crystal; system; functional; remark; Mo 3d5/2 core-electron binding energy (CEBE) from E_F on a scale anchored to one measured line [eV]; Mo 3d5/2 binding energy shift relative to the substrate peak [eV]; Mo 3d5/2 CLS in the initial-state approximation, relative to the substrate peak [eV]; final-state component of the Mo 3d5/2 CLS (referenced to the substrate line) [eV]
bare Mo(110) surface; "surface Mo atom (bonded to 10 Mo, and to Cl of the adsorbate; 0.1 Å above the adsorbate-free surface's top heavy atom; one of 5 alike) beside the adsorbed product of the step TaCl5 → TaCl4* + Cl*, 0.89 nm⁻² coverage"; r2SCAN ΔSCF on r2SCAN+rVV10 geometries; "its lab check passed, but had no case like this; the product may have lower forms"; 227.72; -0.18; -0.03; -0.15